First-principles data

We ran WC on gallium monoxide(001) surface (P41212, tetragonal) (d_slab = 11.2 Å) and found that its work function is 5.28 eV. When v_Ti^{×} in Hf2Ti3Rh (R-3m, rhombohedral) (24-atom supercell, referenced to the pure elements) is calculated with PBEsol, the formation energy is 2.47 eV. We ran PBEsol on SiGe(010) surface (Cm, monoclinic) (3.9 Å layer with hydrogen surface passivation) and found that its ionization energy is 4.97 eV. We ran PBEsol on Rh_Ni in L12 Ni3Fe (substituted fraction x = 1/24) (remark: doubtful) and found that its net spin moment of the cell is 37.28 μB. We ran r2SCAN+SOC on Rb2Cu2ZrS4 (P-1, triclinic) and found that its computed gap between filled and empty levels is 0.153 eV. When Ba2Ir2Al7In (P2/m, monoclinic) is calculated with r²SCAN, the energy of mixing from BaIrIn4 and BaIrAl4 in the Pmma structure is 59.61 meV/atom. We ran rVV10 on v_Te^{×} (site 2 of 4) in TiMo3Te8 (Pmm2, orthorhombic) (24-atom supercell, referenced to the pure elements) and found that its formation energy is 2.85 eV. We ran PBEsol on 2H-cuprous aluminate(10-10) surface (P63/mmc, hexagonal) (d_slab = 9.9 Å) and found that its ionization energy is 4.90 eV. We ran HSE06 on Mo substituting for Ta in TaSi2 (P3212) (1 in 9) and found that its substitution energy is 0.22 eV. When a (111) slab of Ti6In2N (slab thickness of about 10 Å, indexed in the ordered cell, In atoms nearest the surface replaced with Al) is calculated with PBEsol, the magnetic moment is 0.31 μB per atom. When As_Se (site 1 of 3) in Mg2Cd3Se5 (I-4m2, tetragonal) (substituted fraction x = 1/25) is calculated with r2SCAN+rVV10 (remark: doubtful: it includes the strain energy of another functional's geometry), the substitution energy is 2.48 eV. We ran r2SCAN+rVV10 on lithium triniobate (P21/c, monoclinic) and found that its formation energy is -2.91 eV per atom. We ran r²SCAN on a neutral Ni vacancy (9-fold site) in SrY2Ni4Ga2 (C2/m) (27-atom cell) and found that its density of states within about 0.4 eV of the Fermi level is 0.635 states/eV per atom. We ran MS-B86bl on S substituting for F in Cs3TeO3F3 (R3) (1 in 9) (remark: doubtful: it includes the strain energy of another functional's geometry) and found that its substitution energy is 4.26 eV. When Pd substituting for Ta in Ta2O5 (Cmmm) (25% Pd) is calculated with PBEsol (remark: doubtful: the cell isn't fully relaxed), the net spin moment of the cell is 0.680 μB and the largest spin moment on one atom is 0.158 μB. We ran r²SCAN on v_Si^{×} (site 8 of 11) in Ge4Si11C (Pm, monoclinic) (32 atoms/cell) and found that its largest shift of a host atom is 0.408 Å. We ran r2SCAN+SOC on Al substituting for Zn in Zr3Pt2PdZn3 (P31m) (1 in 9) (remark: doubtful: it includes the strain energy of another functional's geometry) and found that its substitution energy is -0.70 eV. We ran PBEsol on the (100) surface of Y2Ni2Sn (P4/mbm) (7.3 Å film) and found that its surface energy is 1.51 J/m². We ran SevenNet-l3i5 (machine-learned potential) on Mn3Co(110) surface (P4/mmm, tetragonal) (d_slab = 3.9 Å) and found that its surface energy is 1.82 J/m². We ran LDA on v_Ga^{×} (site 2 of 2) in InGaSe2 (P3m1, trigonal) (32-atom supercell, referenced to the pure elements) (remark: doubtful: it includes the strain energy of another functional's geometry) and found that its formation energy is 2.35 eV. We ran PET-OMat-S (machine-learned potential) on TaNi5 (P-1, triclinic) and found that its volume is 11.8 Å³ per atom. When Ga_In in Mg2NbRh4In (P4/mmm, tetragonal) (substituted fraction x = 1/4) is calculated with r2SCAN+SOC (remark: doubtful: it includes the strain energy of another functional's geometry), the substitution energy is -0.33 eV. When TaRh2 (Pnma, orthorhombic) is calculated with PBEsol (remark: doubtful: it relaxed to a cell whose proportions differ from the given one's by over 8%), the volume is 14.8 Å³ per atom. When a neutral H interstitial in InGa5Al2P8 (Pm) (32-atom cell, from the pure elements) is calculated with TM (remark: doubtful: it includes the strain energy of another functional's geometry), the formation energy is 1.89 eV. We ran optB88-vdW on the (010) surface of Hg2ZnS3 (Cmc21) (10.5 Å film) and found that its electron affinity is 4.99 eV. When GeSbSe (C2/m, monoclinic) is calculated with HSE06+D3, the mean spacing of the layers is 5.840 Å. When RhAg3Zn4(110) surface (P4/mmm, tetragonal) (d_slab = 10.8 Å) is calculated with HSE06 (remark: doubtful), the density of states within about 0.2 eV of the Fermi level is 0.257 states/eV per atom. We ran r²SCAN on the (001) surface of LaO (I-43m) (11.1 Å film) and found that its surface energy is 0.61 J/m². When Sn substituting for Pt in WPt2 (Immm) (1 in 18) is calculated with r2SCAN+SOC, the density of states within about 0.4 eV of the Fermi level is 0.524 states/eV per atom. When a neutral Ge vacancy (site 3 of 3) in Sn3SiGe4 (Amm2) (32-atom cell) is calculated with PBEsol, the density of states within about 0.4 eV of the Fermi level is 0.249 states/eV per atom. When v_Te^{×} (4-fold site) in Cu2ZrSTe2 (P-1, triclinic) (24 atoms/cell) is calculated with r2SCAN+D3(BJ), the net spin moment of the cell is 2 μB and the largest spin moment on one atom is 0.591 μB. We ran r2SCAN+rVV10 on Pt2Se3Te (P2/m, monoclinic) and found that its lattice constant a is 6.600 Å, its lattice constant b is 3.815 Å and its lattice constant c is 10.49 Å.